[PBE0] InGa3As3Sb in P3m1: calculated minimum direct energy gap = 0.794 eV
[DFT-LDA] KLiRbIrH₆ in F4̄3m, No. 216: calculated minimum direct energy gap = 3.593 eV
[evGW@r2SCAN] yttrium lead tin oxide (Y₂PbSnO₆) in R3̄, No. 148: calculated minimum direct energy gap = 4.791 eV
[PBEsol+SOC] cesium copper carbide (CsCuC₂) in P4₂/mmc, No. 131, [110] axis strained uniaxially by +1.5%: calculated minimum direct energy gap = 1.671 eV